DFT results

Crystal & Symmetry & Functional & Result \\
\hline
Cs2SrCaBi2 & P-4m2 & r2SCAN+rVV10 & electron mass (in the ab plane) 0.19 m_e; electron mass (along c) 0.22 m_e \\
Cd2Mn(PO4)2 & P-1 & r2SCAN+U & site moments (Mn) 4.22 μB \\